Simulation summary

Crystal  Case  Functional  Remark  Thermodynamic transition level ε(+2/+1) relative to the valence band maximum of amorphous InGaZn4O7 [eV]  Energy from the +2/+1 transition level up to the amorphous InGaZn4O7 CBM [eV]  Thermodynamic transition level ε(+2/+1) relative to the valence band maximum of amorphous HfO2 [eV]  Energy from the +2/+1 transition level up to the amorphous HfO2 CBM [eV]
zinc on the hafnium site near the interface of a-HfO2 on a-InGaZn4O7  1.0 Å from interface 2 in a-HfO2, coordinated by 7 O  HSE06  one site in one model; a metastable level; includes a wider rearrangement of the stack; involves a charge at which the stack's own anions bond to each other; not converged with the cell's size; this method missed its lab check  1.75  0.73  1.74  3.82